DFT results

[AM05] MoTaN (space group No. 129): D(E) averaged from about 0.4 eV below to about 0.4 eV above E_F = 0.279 states/eV per atom
[HSE06] ReMoW2S8 (space group No. 44), neutral rhenium-on-tungsten antisite defect, 24-atom supercell (remark: doubtful: the cells may differ in a second way, such as a distortion that only some of them made, so their differences needn't come from the stated change): D(E) averaged from about 0.4 eV below to about 0.4 eV above E_F = 0.262 states/eV per atom
[r2SCAN] ZnPdIr2Sc4 (space group No. 166): D(E) averaged from about 0.4 eV below to about 0.4 eV above E_F = 0.511 states/eV per atom
[HISS] Al2La3Mg (space group No. 123): D(E) averaged from about 0.4 eV below to about 0.4 eV above E_F = 0.516 states/eV per atom
[PBEsol] LuPdAu3 (space group Cm): D(E) averaged from about 0.4 eV below to about 0.4 eV above E_F = 0.374 states/eV per atom, maximum zone-centre vibrational frequency of the computational cell = 141.4 cm⁻¹, formation energy referenced to the I4/m phases of LuPd4 and LuAu4 = -25.37 meV atom⁻¹
[HSE06] FeV3Ti2 (space group No. 166): D(E) averaged from about 0.4 eV below to about 0.4 eV above E_F = 0.570 states/eV per atom
[HSE06] BiSn4In10 (space group No. 87), neutral tin vacancy defect, 30-atom supercell (remark: doubtful): D(E) averaged from about 0.4 eV below to about 0.4 eV above E_F = 0.331 states/eV per atom
[PBEsol] AlV2ScO6 (space group No. 146): D(E) averaged from about 0.4 eV below to about 0.4 eV above E_F = 0.463 states/eV per atom, spin polarization near the Fermi level = 98.55 %, maximum atom-resolved spin moment = 1.598 μB
[HSE06] InAg6SrBa (space group No. 156): D(E) averaged from about 0.4 eV below to about 0.4 eV above E_F = 0.369 states/eV per atom, maximum zone-centre vibrational frequency of the computational cell = 131.2 cm⁻¹, formation energy referenced to the P-3m1 phases of Sr2Ag6In and Ba2Ag6In = 2.365 meV atom⁻¹
[HSE06] Pt3Mg (space group No. 65), neutral magnesium-on-platinum antisite defect (next to 2 Mg and 10 Pt), 32-atom supercell: D(E) averaged from about 0.4 eV below to about 0.4 eV above E_F = 0.476 states/eV per atom
[r2SCAN] AlNiS2 (space group No. 122), neutral interstitial lithium atom, 32-atom supercell (remark: doubtful: the cells may differ in a second way, such as a distortion that only some of them made, so their differences needn't come from the stated change): D(E) averaged from about 0.4 eV below to about 0.4 eV above E_F = 0.292 states/eV per atom
[r2SCAN+D3(BJ)] TaCs2Br2I4 (space group No. 12): D(E) averaged from about 0.4 eV below to about 0.4 eV above E_F = 0.698 states/eV per atom
[r2SCAN+SOC] Hf7Nb13MoW7C21 (space group R3): D(E) averaged from about 0.4 eV below to about 0.4 eV above E_F = 0.310 states/eV per atom
[r2SCAN] tantalum disilicide (TaSi2) (space group No. 151), palladium substitutional on tantalum, 1-in-9 replacement: D(E) averaged from about 0.4 eV below to about 0.4 eV above E_F = 0.284 states/eV per atom
[HSE06] Ni5AlSeS (space group Cmcm): D(E) averaged from about 0.4 eV below to about 0.4 eV above E_F = 0.299 states/eV per atom
[LDA] VTi2CN2 (space group No. 107), boron substitutional on carbon, 1-in-5 replacement: D(E) averaged from about 0.4 eV below to about 0.4 eV above E_F = 0.471 states/eV per atom
[HSE06] rock-salt InAs (space group Fm-3m), Ni substituting for In, 1 in 16: D(E) averaged from about 0.4 eV below to about 0.4 eV above E_F = 0.428 states/eV per atom
[TM] Bi3Sr7O2 (space group No. 139), lead substitutional on strontium (site 3 of 3), 1-in-14 replacement: D(E) averaged from about 0.4 eV below to about 0.4 eV above E_F = 0.295 states/eV per atom
[r2SCAN+rVV10] GaCoRuGe (space group No. 216), silicon substitutional on gallium, 1-in-8 replacement: D(E) averaged from about 0.4 eV below to about 0.4 eV above E_F = 0.528 states/eV per atom
[LDA] CrZnSnSe4 (space group No. 74): D(E) averaged from about 0.4 eV below to about 0.4 eV above E_F = 0.338 states/eV per atom, spin polarization near the Fermi level = 24.07 %, maximum atom-resolved spin moment = 3.345 μB
[PBEsol] CaIrCoSi2 (space group I-4m2): D(E) averaged from about 0.4 eV below to about 0.4 eV above E_F = 0.399 states/eV per atom
[HSE06] Pd2CoFeP2 (space group No. 115), arsenic substitutional on phosphorus, 1-in-8 replacement: D(E) averaged from about 0.4 eV below to about 0.4 eV above E_F = 0.345 states/eV per atom
[rev-vdW-DF2] cobalt distannide (CoSn2) (space group No. 140): D(E) averaged from about 0.4 eV below to about 0.4 eV above E_F = 0.552 states/eV per atom
[r2SCAN-L] delta-Pd2Al3 (space group P-3m1), As substituting for Al (11-fold site), 1 in 27: D(E) averaged from about 0.4 eV below to about 0.4 eV above E_F = 0.248 states/eV per atom
[HSE06] Al4Ag8Y (space group No. 12): D(E) averaged from about 0.4 eV below to about 0.4 eV above E_F = 0.287 states/eV per atom
[r2SCAN] AlYGe (space group No. 139), hafnium substitutional on yttrium, 1-in-10 replacement: D(E) averaged from about 0.4 eV below to about 0.4 eV above E_F = 0.389 states/eV per atom
[BEEF-vdW] PtCu4Ca2Ge3 (space group No. 21), arsenic substitutional on germanium (4-fold site), 1-in-9 replacement: D(E) averaged from about 0.4 eV below to about 0.4 eV above E_F = 0.414 states/eV per atom
[LDA+SOC] InZr2N MAX phase: D(E) averaged from about 0.4 eV below to about 0.4 eV above E_F = 0.415 states/eV per atom
[AM05] NbIr (space group P4/mmm), Lu substituting for Nb, 25% Lu: D(E) averaged from about 0.4 eV below to about 0.4 eV above E_F = 0.869 states/eV per atom
[HSEsol] Ga8Ru3Y3 (space group No. 12): D(E) averaged from about 0.4 eV below to about 0.4 eV above E_F = 0.394 states/eV per atom
[HSE06] Bi2Ca4Sb (space group No. 122), neutral antimony-on-bismuth antisite defect, 28-atom supercell: D(E) averaged from about 0.4 eV below to about 0.4 eV above E_F = 0.509 states/eV per atom
[r2SCAN+SOC] Ir4La2AsP3 (space group No. 115), gallium substitutional on arsenic, 1-in-4 replacement: D(E) averaged from about 0.4 eV below to about 0.4 eV above E_F = 0.458 states/eV per atom